Simulation summary

Formula, Space group, Method, Result
Sc-Ti-Zn compound Sc2TiZn6, P6/mmm, DFT (r2SCAN), electric field gradient (EFG) V_zz at scandium nuclei -2.66 ×10²¹ V/m²; scandium electric field gradient (EFG) asymmetry parameter 0.00; modulus of the scandium nuclear quadrupole coupling e²Qq/h 14.2 MHz; highest ν_NQR(Sc) 3.04 MHz; electric field gradient (EFG) V_zz at titanium nuclei -4.01 ×10²¹ V/m²; titanium electric field gradient (EFG) asymmetry parameter 0.00
K3LaP2S8, P21/c, r²SCAN+rVV10, electric field gradient (EFG) V_zz at lanthanum nuclei -8.12 ×10²¹ V/m²; lanthanum electric field gradient (EFG) asymmetry parameter 0.27; modulus of the lanthanum nuclear quadrupole coupling e²Qq/h 40.5 MHz; highest ν_NQR(La) 8.61 MHz
molybdenum chromium carbide (MoCrC), P21/c, DFT (r2SCAN), electric field gradient (EFG) V_zz at molybdenum nuclei -8.82 ×10²¹ V/m²; molybdenum electric field gradient (EFG) asymmetry parameter 0.91; modulus of the molybdenum nuclear quadrupole coupling e²Qq/h 4.69 MHz; highest ν_NQR(Mo) 1.26 MHz; electric field gradient (EFG) V_zz at chromium nuclei 2.69 ×10²¹ V/m²; chromium electric field gradient (EFG) asymmetry parameter 0.83
C6H2O2F4, P21/c, r²SCAN+rVV10, electric field gradient (EFG) V_zz at hydrogen nuclei 3.23 ×10²¹ V/m²; hydrogen electric field gradient (EFG) asymmetry parameter 0.18; modulus of the hydrogen nuclear quadrupole coupling e²Qq/h 0.223 MHz; highest ν_NQR(H) 0.178 MHz; electric field gradient (EFG) V_zz at oxygen nuclei 15.8 ×10²¹ V/m²; oxygen electric field gradient (EFG) asymmetry parameter 0.89